Simulation summary

crystal	case	functional	remark	distance from H to C (the 2 nearest C) [Å]	stretching force constant between H and C (the 2 nearest C) [eV/Å²]	distance from H to C (the 3rd to 8th nearest C) [Å]	stretching force constant between H and C (the 3rd to 8th nearest C) [eV/Å²]
diamond (C)	H at an interstitial site, defect charge of -1	PBEsol	from a small supercell, whose images affect the defect strongly	1.16	4.6	1.99	4.3